Calculated properties

regular Si-Si bond with added S near the interface of nitrided SiO2 on Si(001), 1.2 Å into the Si from interface 1 / HSE06 (remark: one site in one model; shallow levels aren't counted) / stable charge state throughout the Si band gap: 0.00 e